Crystal & Symmetry & System & Theory & Result \\
\hline
ordered MoVS$_{2.5}$Te$_{1.5}$ & P3m1 & v$_{Te}^{0}$ (site 1 of 3), simulation box of 36 atoms & r²SCAN & DOS within ~0.4 eV of E$_F$ 0.334 states/eV per atom; spin polarization near the Fermi level -2.06 %; cell spin magnetic moment 6.02 μ_B; largest local magnetic moment (spin contribution) 1.148 μ_B \\
Sn2AgAu3In2Bi2 & P3m1 & - & r²SCAN & DOS within ~0.4 eV of E$_F$ 0.384 states/eV per atom \\